Computed values

## natrotantite (Na₂Ta₄O₁₁), (011̄2) surface, outermost layer Na₀.₅O (out of NaO), subsurface TaO, from the bulk band edges
HSE06 results
VBM depth below vacuum: 8.06 eV